crystal; space group; system; theory; remark; result
ScGaAlN3; I4mm; +0.8% uniaxial strain along [001]; DFT-PBEsol; -; cell volume per atom 9.8 Å³ per atom
ordered In₁.₅Ga₀.₅S₁.₅Se₁.₅; R3; (0001) in-plane biaxial strain of -2%; DFT-r2SCAN; -; "a-axis lattice constant 6.527 Å; lattice constant c 18.25 Å; density 5.531 g/cm³; average nearest-neighbor distance 2.543 Å; shortest Se nearest-neighbour distance 2.626 Å; d_max from Se to its first coordination shell 2.805 Å"
Ti₅AgAl₄; P4/mmm; -; PET-MAD-S 1.6 (machine-learned potential); -; bulk modulus K 111 GPa
InAlNSb; P2221; -; DFT-r2SCAN; doubtful: it relaxed to a cell whose proportions differ from the given one's by over 8%; cell volume per atom 20.8 Å³ per atom